DFT results

r²SCAN+rVV10 run on HgMgGe2P4 [I-4] finished: cell volume per atom = 22.0 Å^3/atom